single titanium atom substituted into the copper lattice 5.4 Å beneath the (100) face / BEEF-vdW on rescaled rev-vdW-DF2 geometries (remark: the same calculation in rev-vdW-DF2 missed its lab check on pure metals) / substitution energy (Ti taken from solid Ti, Cu returned to solid Cu) 0.16 eV
aqueous cleavage of the Si-Ge bond of SiH-Ge at a corner of a ten-atom cage cut from silicon and capped with H, as on a (111) face, with Si elsewhere (a cluster model of SiGe) by OH⁻, 3 additional explicit water molecules, 1 M etchant, direct pathway without adduct formation / r2SCAN-D4/SMD//B3LYP-D4 (remark: this method missed its lab check; the change with temperature is unreliable; ωB97M-V's barriers for Ge and SiGe are far above those from measured etch rates) / log10 of the Eyring rate per bond in s⁻¹ (80 °C, 1 mol/L of etchant) 4.0